First-principles data

optB88-vdW//rev-vdW-DF2 predicts that the reaction Pt(CH3)3(Cp)* → Pt(CH2)(CH3)2(Cp)* + H* on Si-terminated PtSi(011) (axes b < a < c) precovered with 5.7 I per nm² (1.58 nm² surface supercell) (remark: the same calculation in rev-vdW-DF2 missed its lab check on clean surfaces' barriers; the surface itself rearranges) has an activation energy from the adsorbed reactant of 2.44 eV. r2SCAN on HSE06 geometries gives a substitutional fluorine impurity at the nitrogen site adjacent to a substitutional fluorine impurity at the nitrogen site in α-gallium nitride (charge +1, spin 1/2, about C1 symmetry, nucleus: F with 2 Ga at 1.88 to 2.11 Å, part of the defect, 2.91 Å from the atom with the most spin) (remark: this charge is never the stable one) an atomic spin population (Voronoi partitioning) of 0.029 electrons. HSE06 predicts that a substitutional lithium impurity at the aluminum site in InAl$_3$P$_4$ (indium aluminum phosphide) [P$\bar{4}$3m, #215] (alloy with an ordered atomic arrangement) has a free-to-bound emission linewidth at 300 K (electron capture in charge state -1) of 0.33 eV. r²SCAN gives Be-Ti co-doped wurtzite GaN with 8.33% Be and 8.33% Ti on the cation sites (0 GPa, one Ga$_{40}$Be$_4$Ti$_4$N$_{48}$ quasirandom supercell, spatially uniform +P to −P switching through P6_3/mmc) (remark: not checked against measurements) an activation barrier for ferroelectric switching of 378.1 meV per formula unit, a ΔE between final and initial polarization states, E$_{final}$ − E$_{initial}$, with dopants kept on their original sites of -1.9 meV per formula unit and a P$_s$ = ΔP/2 along the c axis of 133.7 μC cm⁻². B3LYP-D4/C-PCM predicts that the fourth transition state in the aqueous cleavage of the Ge-O bond of Ge(OH)F2-OSiH3 (a cluster model of SiGe's oxide) by HCl (3 further explicit waters, etchant at 1 mol/L, its parts already together, associative path; at this point: Ge-O breaks) has a Ge–O_LG distance (LG: leaving group) of 2.620 Å and an imaginary frequency magnitude of 57 cm^-1. r2SCAN molecular dynamics gives one impact of a neutral 25 eV Kr atom on fluorinated monoclinic HfO2(-111), with 18.3 F per nm² (incident along the normal, aimed at a point 0.1 Å from the highest Hf atom, on a line that passes 0.54 Å from F 1.8 Å above the top and 0.10 Å from Hf at the top, slab at 0 K) (remark: one trajectory, not a mean) a final E$_k$(remaining atoms) at t = 297 fs of 7.96 eV, a final potential energy gain after 297 fs of 8.87 eV and a total energy absorbed by the damping that represents the bulk at the final time of 297 fs of 6.30 eV. RPBE on r2SCAN+rVV10 geometries gives a shorted capacitor of polar (Pca21) Hf0.5Zr0.5O2 (001) on Ti-ended TiN(111) and under Ir(111) (8 cation planes thick, ordered alloy, rock-salt TiN and fcc Ir strained to fit the film, abrupt single-domain model, polarization counted from cubic fluorite, polarized toward the top interface) (remark: not checked against measurements; the top electrode is strained by up to 6.9%) an out-of-plane electric field E$_{film}$ (negative if opposed to the polarization P) of 9.5 MV/cm. harmonic transition-state theory on r2SCAN+rVV10//rev-vdW-DF2 predicts that the reaction SiH$_3$N(CH$_3$)$_2$* → N(CH$_3$)$_2$* + SiH$_3$* on Si-terminated CoSi$_2$(111) whose surface already holds 6.3 CH$_2$CHCH$_2$ per nm² (1.12 nm² surface supercell) (remark: the same calculation in rev-vdW-DF2 missed its lab check on clean surfaces' barriers; the surface itself rearranges; the barrier may be too high, as the path starts above the reactants' lowest state; the layer rearranges into a higher form than its reference, and a lower one may exist; the search may have missed a lower arrangement of the layer; the barrier may be too low, as DFT didn't follow the whole path; a lower path may have been missed; may be too fast, as any rise to the separated fragments isn't counted) has a log10 of the forward rate constant in s⁻¹ at 200 °C of -72.1, a log10 of the forward rate constant in s⁻¹ at 300 °C of -58.0 and a log10 of the forward rate constant in s⁻¹ at 400 °C of -48.2.